{"compound": "sapphire (aluminum oxide)", "system": "Ca_Al center, charge +1, spin 1, about C1 symmetry, nucleus: Al with 6 O at 1.80 to 2.16 Å, 2.16 Å from the atom with the most spin", "method": "PBEsol on HSE06 geometries", "remark": "the isotropic part lacks core polarization", "²⁷Al isotropic hyperfine coupling constant [MHz]": -7.09, "axial part b of the aluminum-27 hyperfine interaction (A∥ = A_iso + 2b) [MHz]": 0.10}
{"compound": "wurtzite aluminum nitride", "system": "Li_Al–Si_Al, charge 0, spin 1/2, about C1 symmetry, nucleus: Al with 4 N at 1.86 to 1.92 Å, 1.88 Å from the atom with the most spin", "method": "r²SCAN on HSE06 geometries", "remark": "the isotropic part lacks core polarization", "²⁷Al isotropic hyperfine coupling constant [MHz]": -27.3, "axial part b of the aluminum-27 hyperfine interaction (A∥ = A_iso + 2b) [MHz]": 0.92}